low quartz (silica), S–Zr complex (S_O–Zr_Si), C1 geometry, q = +3
functional: PBEsol at r2SCAN's lattice
length of the defect's S-O bond: 1.609 angstrom